First-principles data

At the PET-OMat-S (machine-learned potential) level, Y3LuAs2SbBi (Pm) shows a shear modulus (Hill average) of 37.12 GPa, a Young's modulus (Hill average) of 93.42 GPa, a highest zone-centre vibration of the computed cell of 179.7 cm⁻¹, an energy of mixing from Lu4As2SbBi and Y4As2SbBi in the P2/m structure of 2.095 meV/atom, a Poisson's ratio (Hill average) of 0.258 and a longitudinal speed of sound in a polycrystal of 4.027 km/s.
According to PBEsol, Ga13CN (R3m) has a shear modulus (Hill average) of 35.59 GPa, a Young's modulus (Hill average) of 91.88 GPa, a highest zone-centre vibration of the computed cell of 692.8 cm⁻¹, a Poisson's ratio (Hill average) of 0.291, a longitudinal speed of sound in a polycrystal of 4.720 km/s and a transverse speed of sound in a polycrystal of 2.564 km/s.
According to SevenNet-0 (machine-learned potential), Ca2MgHf9N3 (P-3m1) has a shear modulus (Hill average) of 68.33 GPa, a Young's modulus (Hill average) of 178.8 GPa, a highest zone-centre vibration of the computed cell of 563.9 cm⁻¹, an energy of mixing from MgHf3N and CaHf3N in the Pm-3m structure of 8.463 meV/atom, a Poisson's ratio (Hill average) of 0.308 and a longitudinal speed of sound in a polycrystal of 4.934 km/s.
According to MACE-MPA-0 (machine-learned potential), NbMo4Cr (P4/mmm) has a shear modulus (Hill average) of 104.0 GPa, a Young's modulus (Hill average) of 278.9 GPa, an elastic constant C11 of 494.9 GPa, an elastic constant C12 of 175.4 GPa, an elastic constant C13 of 184.9 GPa and an elastic constant C33 of 540.4 GPa.
At the SevenNet-0 (machine-learned potential) level, TiTaNbMo6 (Fmm2) shows a shear modulus (Hill average) of 29.29 GPa, a Young's modulus (Hill average) of 83.91 GPa, a Poisson's ratio (Hill average) of 0.432, a longitudinal speed of sound in a polycrystal of 4.953 km/s, a transverse speed of sound in a polycrystal of 1.708 km/s and an elastic Debye temperature of 227.1 K.
At the SevenNet-0 (machine-learned potential) level, RbAgI2 (I-4m2) shows a shear modulus (Hill average) of 4.60 GPa, a Young's modulus (Hill average) of 12.36 GPa, an elastic constant C11 of 22.53 GPa, an elastic constant C12 of 6.48 GPa, an elastic constant C13 of 9.91 GPa and an elastic constant C33 of 21.69 GPa.
At the PBEsol level, RbKAu2S2 (Amm2) shows a shear modulus (Hill average) of 7.18 GPa, a Young's modulus (Hill average) of 18.64 GPa and a Poisson's ratio (Hill average) of 0.298.
At the PET-MAD-S 1.6 (machine-learned potential) level, In8AlGaP6Sb4 (C2) shows a shear modulus (Hill average) of 27.27 GPa, a Young's modulus (Hill average) of 70.47 GPa, a highest zone-centre vibration of the computed cell of 351.0 cm⁻¹, an energy of mixing from In4GaP3Sb2 and In4AlP3Sb2 in the Imm2 structure of 0.340 meV/atom, a Poisson's ratio (Hill average) of 0.292 and a Vickers hardness (empirical estimate) of 4.117 GPa.
At the PET-OMAD-S (machine-learned potential) level, Zr2MoAu (P4/mmm) shows a shear modulus (Hill average) of 41.20 GPa, a Young's modulus (Hill average) of 112.6 GPa, an elastic constant C11 of 195.0 GPa, an elastic constant C12 of 124.0 GPa, an elastic constant C13 of 116.2 GPa and an elastic constant C33 of 165.2 GPa.
At the PBEsol level, Cs2GeBr6 (Fm-3m) shows a shear modulus (Hill average) of 6.12 GPa, a Young's modulus (Hill average) of 15.50 GPa, an elastic constant C11 of 16.74 GPa, an elastic constant C12 of 8.15 GPa and an elastic constant C44 of 7.77 GPa.
At the PBEsol level, Pb2HgF6 (Immm) shows a shear modulus (Hill average) of 16.05 GPa, a Young's modulus (Hill average) of 45.16 GPa, a Poisson's ratio (Hill average) of 0.407, a longitudinal speed of sound in a polycrystal of 3.497 km/s and a transverse speed of sound in a polycrystal of 1.384 km/s.
At the MACE-MPA-0 (machine-learned potential) level, Cu4Cd2Ge2SeSTe6 (Cm) shows a shear modulus (Hill average) of 16.58 GPa, a Young's modulus (Hill average) of 44.23 GPa, a highest zone-centre vibration of the computed cell of 271.6 cm⁻¹, an energy of mixing from Cu2CdGeSeTe3 and Cu2CdGeSTe3 in the Cm structure of 0.391 meV/atom, a Poisson's ratio (Hill average) of 0.334 and a longitudinal speed of sound in a polycrystal of 3.445 km/s.
At the r2SCAN level, TiAu3Zn3 (R-3) (remark: doubtful) shows a shear modulus (Hill average) of 36.95 GPa, a Young's modulus (Hill average) of 100.5 GPa, an elastic constant C11 of 161.2 GPa, an elastic constant C12 of 90.29 GPa, an elastic constant C13 of 97.74 GPa and an elastic constant C33 of 185.2 GPa.
At the r2SCAN level, PtNi2Cu3 (Cm) shows a shear modulus (Hill average) of 71.73 GPa, a Young's modulus (Hill average) of 192.2 GPa, a Poisson's ratio (Hill average) of 0.340, a longitudinal speed of sound in a polycrystal of 5.012 km/s, a transverse speed of sound in a polycrystal of 2.469 km/s and an elastic Debye temperature of 362.2 K.
According to MACE-MPA-0 (machine-learned potential), Hf2FeIr2CuGa2 (P-4m2) has a shear modulus (Hill average) of 43.47 GPa, a Young's modulus (Hill average) of 120.3 GPa, an elastic constant C11 of 261.3 GPa, an elastic constant C12 of 103.0 GPa, an elastic constant C13 of 158.4 GPa and an elastic constant C33 of 188.3 GPa.
According to PET-MAD-S 1.6 (machine-learned potential), FrScSe2 (P63/mmc) has a shear modulus (Hill average) of 22.59 GPa, a Young's modulus (Hill average) of 56.94 GPa, an elastic constant C11 of 71.49 GPa, an elastic constant C12 of 22.89 GPa, an elastic constant C13 of 20.50 GPa and an elastic constant C33 of 86.40 GPa.